First-principles data

crystal  symmetry  functional  bulk modulus K [GPa]
monoclinic NaTiO(AsO4)  P2_1/c  r2SCAN  86
orthorhombic YZr2NiCu2Al3  Amm2  r2SCAN  119